Compound & Space group & System & Method & Remark & Result & expt. \\
\hline
tetragonal CdMg6O8Zn & P4/mmm, #123 & valence-band holes & r2SCAN + SOC & - & Seebeck coefficient at 600 K and a carrier concentration of 1e+18 cm⁻³ 576 μV K⁻¹; Seebeck coefficient at 600 K and a carrier concentration of 1e+19 cm⁻³ 377 μV K⁻¹; Seebeck coefficient at 600 K and a carrier concentration of 1e+20 cm⁻³ 180 μV K⁻¹; Seebeck coefficient at 600 K and a carrier concentration of 1e+21 cm⁻³ 60 μV K⁻¹ & - \\
trigonal O2SeSr2TeZn2 & P3m1, #156 & - & r2SCAN & - & E_f -1.91 eV per atom & - \\
monoclinic ordered Hf0.5Zr0.5O2 & P21, #4 & T/K = 600 & r2SCAN & - & cubic-to-harmonic force ratio in percent at classical thermal displacements 17; 100 × τ_4ph⁻¹/τ_total⁻¹ for heat-carrying modes 5; percent of lattice heat conduction due to interband phonon tunneling 15 & - \\
olivine-type GeHoNaO4 & - & - & r2SCAN & - & minimum Ge–O interatomic distance 1.73 Å; minimum Ho–O interatomic distance 2.20 Å; minimum Na–O interatomic distance 2.36 Å & - \\
tetragonal CoNiSi4 & P4/mmm, #123 & - & r2SCAN & - & average linear thermal expansion coefficient at 100 K 2.9 10⁻⁶/K; average linear thermal expansion coefficient at 200 K 6.7 10⁻⁶/K; average linear thermal expansion coefficient at 300 K 8.3 10⁻⁶/K; average linear thermal expansion coefficient at 400 K 9.0 10⁻⁶/K; average linear thermal expansion coefficient at 500 K 9.4 10⁻⁶/K; average linear thermal expansion coefficient at 700 K 9.7 10⁻⁶/K & - \\
MgTaRuRh & F-43m & - & PBEsol + SOC & - & SC transition temperature (mu star = 0.10) 0.00 K; SC transition temperature (mu star = 0.16) 0.00 K & - \\
orthorhombic LaN2OTa & Pmc21, #26 & - & r2SCAN & - & maximum phonon wavenumber 952 1/cm; highest Γ-point LO phonon wavenumber 952 1/cm; phonon band center 327 1/cm; Debye characteristic temperature from the first moment of the phonon spectrum 627 K; width of the largest phonon bandgap 0 1/cm; zero-point energy 60.8 meV atom⁻¹ & - \\
BaHBr & P4/nmm & - & r2SCAN and r2SCAN+rVV10 & - & high-frequency dielectric constant 3.72; ε0 − ε∞ 4.75; refractive index 1.93; n_max − n_min 0.009; below-gap reflectance 0.101; αel 8.49 Å³ per formula unit & - \\
rhombohedral MgSe4Sn3 & R-3m, #166 & - & r2SCAN+rVV10 & without LO-TO splitting & ω_max(Γ) 234 1/cm & - \\
SrZrV2O8 & C2/m & - & r2SCAN & has imaginary modes & largest imaginary phonon frequency -33 1/cm; maximum phonon wavenumber 999 1/cm; highest Γ-point LO phonon wavenumber 995 1/cm & - \\
Ag5VS4F2 & Amm2 & - & r2SCAN & - & C44 15.1 GPa; C55 2.3 GPa; C66 2.4 GPa & - \\
cubic Cl3MnRb & - & - & r2SCAN+U and HSE06 & - & high-frequency dielectric constant 2.98; ε0 − ε∞ 7.62; refractive index 1.73; n_max − n_min 0.000; below-gap reflectance 0.071; αel 12.4 Å³ per formula unit & Cl3MnRb (P63/mmc): refractive index = 1.712 (at 589 nm, greatest principal value) \\
rhombohedral GaHgSbTe & R3m, #160 & T/K = 300 & r2SCAN+rVV10 & - & frequency ω at which the normalized cumulative κL of 100 nm grains reaches 50% 51 1/cm; frequency ω at which the normalized cumulative κL of 100 nm grains reaches 90% 83 1/cm & - \\
tetragonal AgAlTe4Zn2 & I-42m, #121 & - & r2SCAN + SOC & - & thermopower of the undoped material at 900 K assuming DOS-proportional scattering -788 μV K⁻¹ & - \\
monoclinic UO2(O2)·4H2O & C2/c, #15 & - & r2SCAN and r2SCAN+rVV10 & - & high-frequency dielectric constant 2.82; ε0 − ε∞ 2.73; refractive index 1.68; n_max − n_min 0.224; below-gap reflectance 0.064; αel 14.3 Å³ per formula unit & refractive index = 1.545 (studtite, at 589 nm, least principal value) \\
tetragonal Ag2GeMnS4 & I-4, #82 & - & r2SCAN & - & square root of the c-axis mean-square displacement (MSD) of S at 298 K 0.135 Å; rms displacement of S perpendicular to c at 298 K 0.123 Å & - \\